Computed values

## an extra Cu atom in amorphous NbN, relaxed from the largest voids, mean over sites
PBEsol on r²SCAN geometries results
remark: not checked against measurements; a learned potential made the glass; the glass settled further at some sites
solution energy relative to bulk Cu: 0.30 eV

## organosilicate glass (SiCOH) with one methyl group to three Si (modelled as Si30C10O55H30), one Kr atom, at one cell's lowest site, centred 3.23 Å from the nearest atom of the undisturbed glass, closest contact Kr to H 3.25 Å
PBE0-D3(BJ) on r²SCAN+rVV10 geometries results
remark: not checked against measurements; the glass is a bond-switching model
insertion energy (from the gas phase, negative when bound): -0.29 eV

## titanium disilicide (TiSi<sub>2</sub>) [Fddd], magnesium on the silicon site (MgSi), rich limits from the elemental reference phases or the onset of spontaneous vacancy formation, neglecting secondary compound phases
RPBE on r²SCAN geometries results
remark: not checked against measurements
E<sub>sol</sub>(Mg), Ti-rich, μ_Mg = E<sub>bulk</sub>(Mg): 0.77 eV
E<sub>sol</sub>(Mg), Si-rich, μ_Mg = E<sub>bulk</sub>(Mg): 1.55 eV

## an extra Mg atom in densified amorphous SiO2, charge +2, Fermi level at mid-gap, mean over cells' lowest sites
DD-PBE0 on r²SCAN geometries results
remark: not checked against measurements; the glass is a bond-switching model
solution energy relative to a free magnesium atom: -3.07 eV

## ruthenium aluminide (RuAl) [Pm-3m], O bound to the Al vacancy, O coordination: 2 Al + 2 Ru, one Ru shifted from Ru site to Al site, includes vacancy creation, O source: H<sub>2</sub>O (H<sub>2</sub> evolved), reference for removed Al: pure element
PBEsol on rescaled r²SCAN geometries results
remark: not checked against measurements
solution energy without ZPE correction: 4.69 eV
ZPE-corrected solution energy (ZPE from r2SCAN): 4.46 eV

## scandium trialuminide (Al<sub>3</sub>Sc) [Pm-3m], P bound to the Sc vacancy, P neighbouring 8 Al and 1 Sc, vacancy creation included, P from PH<sub>3</sub> precursor giving off H<sub>2</sub>, Sc removed to its elemental phase
r²SCAN+rVV10 on rescaled r²SCAN geometries results
remark: not checked against measurements
solution energy without ZPE correction: 2.91 eV
ZPE-corrected solution energy (ZPE from r2SCAN): 2.71 eV

## an extra Mo atom in amorphous Zn2SiO4, charge 0, mean over cells' lowest sites
HSE06 on r²SCAN geometries results
remark: not checked against measurements; a learned potential made the glass; charge or spin leaves the guest in some cells; an electronic state is unsure
solution energy relative to a free molybdenum atom: -2.74 eV

## Na interstitial in a-In<sub>2</sub>O<sub>3</sub>, total charge +1, E<sub>F</sub> halfway between the band edges, sample mean over cells with the metal at each cell's lowest-energy site
HSE06 on r²SCAN geometries results
remark: not checked against measurements; a learned potential made the glass
solution energy relative to a free sodium atom: -3.53 eV